{"formula": "Ag3In2", "sg": "P-3m1", "xc": "PBEsol", "resistivity times mean free path, ρλ (along c) [10⁻¹⁶ Ω m²]": 14.88}
{"formula": "tetragonal NiCoScB2", "sg": "I-4m2", "case": "fixed YCoNiB2 cell", "xc": "r2SCAN", "resistivity times mean free path, ρλ (along c) [10⁻¹⁶ Ω m²]": 9.317}
{"formula": "Ta2Au2In", "sg": "I4/mmm", "xc": "PBEsol", "resistivity times mean free path, ρλ (along c) [10⁻¹⁶ Ω m²]": 13.53}
{"formula": "BaCuGe2", "sg": "R-3m", "xc": "r2SCAN", "resistivity times mean free path, ρλ (along c) [10⁻¹⁶ Ω m²]": 27.65}
{"formula": "hexagonal VNbTaN3", "sg": "P-6", "xc": "r2SCAN", "resistivity times mean free path, ρλ (along c) [10⁻¹⁶ Ω m²]": 35.71}
{"formula": "hexagonal InAgHf", "sg": "P6_3/mmc", "xc": "r2SCAN", "resistivity times mean free path, ρλ (along c) [10⁻¹⁶ Ω m²]": 5.401}
{"formula": "tetragonal Ru2LaSi2B", "sg": "P4/mmm", "case": "fixed LaRu2Al2B cell", "xc": "r2SCAN", "resistivity times mean free path, ρλ (along c) [10⁻¹⁶ Ω m²]": 13.10}
{"formula": "cubic AlY3N", "sg": "Pm-3m", "case": "biaxially strained by -0.8% in the (111) plane", "xc": "PBEsol", "resistivity times mean free path, ρλ (along c) [10⁻¹⁶ Ω m²]": 22.04, "energy relative to the unstrained cell [meV/atom]": 1.746, "mean in-plane stress, positive in tension [GPa]": -1.697}
{"formula": "tetragonal La2ZnN2", "sg": "I4/mmm", "case": "fixed MgLa2N2 cell", "xc": "r2SCAN", "resistivity times mean free path, ρλ (along c) [10⁻¹⁶ Ω m²]": 15.00}
{"formula": "Ba2RhCu2", "sg": "R-3m", "xc": "r2SCAN", "resistivity times mean free path, ρλ (along c) [10⁻¹⁶ Ω m²]": 18.93}
{"formula": "tetragonal PtAl2", "sg": "I4/mcm", "case": "fixed Al2Cu cell", "xc": "PBEsol", "resistivity times mean free path, ρλ (along c) [10⁻¹⁶ Ω m²]": 10.73}
{"formula": "tetragonal Mo2Ta3", "sg": "I4/mmm", "xc": "r2SCAN", "resistivity times mean free path, ρλ (along c) [10⁻¹⁶ Ω m²]": 9.470}
{"formula": "tetragonal AgCu2Y3", "sg": "P4/mmm", "xc": "r2SCAN", "resistivity times mean free path, ρλ (along c) [10⁻¹⁶ Ω m²]": 14.51}
{"formula": "tetragonal HfSc2Zn", "sg": "P4/mmm", "case": "fixed MgSc2Hf cell", "xc": "PBEsol", "remark": "doubtful: two programs disagree under PBEsol", "resistivity times mean free path, ρλ (along c) [10⁻¹⁶ Ω m²]": 31.45}
{"formula": "hexagonal AgPdCa2P2", "sg": "P-6m2", "case": "fixed Ca2PdCuP2 cell", "xc": "PBEsol", "resistivity times mean free path, ρλ (along c) [10⁻¹⁶ Ω m²]": 10020}
{"formula": "tetragonal CuAuSrSi2", "sg": "I-4m2", "xc": "r2SCAN", "resistivity times mean free path, ρλ (along c) [10⁻¹⁶ Ω m²]": 11.43}
{"formula": "rhombohedral GaPdO2", "sg": "R-3m", "xc": "r2SCAN", "resistivity times mean free path, ρλ (along c) [10⁻¹⁶ Ω m²]": 326.4}
{"formula": "hexagonal Ag5Pt", "sg": "P-6m2", "xc": "r2SCAN", "resistivity times mean free path, ρλ (along c) [10⁻¹⁶ Ω m²]": 16.61, "energy relative to the P-62m structure [meV/atom]": -5.53}
{"formula": "hexagonal InMg5", "sg": "P-62m", "xc": "r2SCAN", "resistivity times mean free path, ρλ (along c) [10⁻¹⁶ Ω m²]": 9.973}
{"formula": "BaPtSnGe2", "sg": "I4mm", "xc": "r2SCAN", "resistivity times mean free path, ρλ (along c) [10⁻¹⁶ Ω m²]": 22.68}
{"formula": "RuAl3", "sg": "P-3m1", "xc": "SG4", "resistivity times mean free path, ρλ (along c) [10⁻¹⁶ Ω m²]": 6.647}
{"formula": "Sr2CaCu", "sg": "P4mm", "xc": "PBEsol", "resistivity times mean free path, ρλ (along c) [10⁻¹⁶ Ω m²]": 18.30, "Poisson's ratio (Hill average)": 0.257, "longitudinal speed of sound in a polycrystal [km/s]": 3.312, "transverse speed of sound in a polycrystal [km/s]": 1.894, "elastic Debye temperature [K]": 191.9}
{"formula": "tetragonal AlRu3W2", "sg": "P4/mmm", "xc": "PBEsol", "resistivity times mean free path, ρλ (along c) [10⁻¹⁶ Ω m²]": 12.68}
{"formula": "tetragonal Mo5Y", "sg": "P4/mmm", "case": "fixed ScMo5 cell", "xc": "PBEsol", "resistivity times mean free path, ρλ (along c) [10⁻¹⁶ Ω m²]": 13.86}